{"formula": "Cs5CrCl8", "sg": "Cmmm", "xc": "r²SCAN+U+rVV10", "energy of formation [eV/atom]": -2.0}
{"formula": "Ca5Cu2", "sg": "C2/c, monoclinic", "xc": "DFT (r2SCAN)", "states at the Fermi level per eV per atom of its element (Ca 3d)": 0.65, "states at the Fermi level per eV per atom of its element (Cu 3d)": 0.045}
{"formula": "Sr5Ti4MoO15", "sg": "Cmmm, orthorhombic", "xc": "r²SCAN+U", "electrons per atom (filled shells, Ti 3d)": 1.9, "band centre from the Fermi level (filled shells, Ti 3d) [eV]": -5.04, "electrons per atom (filled shells, Mo 4d)": 3.8, "band centre from the Fermi level (filled shells, Mo 4d) [eV]": -4.66, "electrons per atom (filled shells, O 2p)": 5.1, "band centre from the Fermi level (filled shells, O 2p) [eV]": -4.11}
{"formula": "SrNi6As2", "sg": "P4/mmm, tetragonal", "xc": "DFT (r2SCAN)", "states at the Fermi level [per eV per atom]": 0.77}
{"formula": "Ba2MgIr2Ga", "sg": "Ibam, orthorhombic", "xc": "DFT (r2SCAN)", "mean Bader charge (Ba) [e]": 1.10, "mean Bader charge (Mg) [e]": 1.52, "mean Bader charge (Ir) [e]": -2.08, "mean Bader charge (Ga) [e]": 0.44}
{"formula": "CaNpZr2O8", "sg": "Cmmm, orthorhombic", "xc": "r²SCAN shifted to the HSE06 gap", "refractive index at 589 nm (along a)": 2.14, "refractive index at 589 nm (along b)": 2.11, "refractive index at 589 nm (along c)": 2.20}
{"formula": "Sc3NiRh", "sg": "P21/m, monoclinic", "xc": "DFT (r2SCAN)", "energy of formation [eV/atom]": -0.6}
{"formula": "Sr6CuSb2", "sg": "P-62m, hexagonal", "case": "121Sb Mössbauer spectrum", "xc": "r²SCAN+rVV10", "isomer shift against InSb (Sb) [mm/s]": 1.31, "quadrupole coupling (Sb) [mm/s]": -0.07, "field gradient Vzz (Sb) [×10²¹ V/m²]": 0.159, "field gradient's asymmetry (Sb)": 0.00}